| formula | symmetry | case | theory | result |
|---|---|---|---|---|
| 1T-TaS2 | - | ultrathin sheet, 2-layer | optB88-vdW | cleavage energy Ecl 0.50 J/m2 |
| ordered InP0.5Sb0.5 | R3m, #160 | (11-20)-oriented surface, d_slab = 4.4 Å | PBEsol | E_surf 0.40 J/m2 |